DFT results

With transition-state theory on HSE06-D3(BJ)//r2SCAN+rVV10, we obtain for the reaction C4H10O3P* + H2 → BuPO3H2 + H* at a full inhibitor layer of butylphosphonic acid (bound by BuPO3H2 + OH* → PC4H10O3* + H2O; 3.4 per nm²) on amorphous TiO2 with 4.1×10¹⁴ OH/cm² (1.46 nm² periodic slab, gas held at 10 Pa) (remark: r2SCAN+rVV10 missed its lab check on layers' densities and losses; one patch of a glass that a learned potential made) an E_A (Arrhenius) for volatile product desorption at 250 °C of 1.48 eV and a log10 of the rate coefficient for desorption of the gaseous product in s⁻¹ at 250 °C of 6.4.
With LC-ωPBE-D3(BJ)/SMD//B3LYP-D4, we obtain for Si-Si bond oxidation in an aqueous medium with HO2⁻ as the oxidant (silicon represented by a Si(OH)3-SiH3 cluster) (with 2 extra water molecules treated explicitly, 1 mol L⁻¹ etchant, oxidation via a multistep mechanism) (remark: this method missed its lab check; the change with temperature is unreliable) a log10 k (Eyring, per bond, k in s⁻¹, 80 °C, 1 M etchant) of 4.0.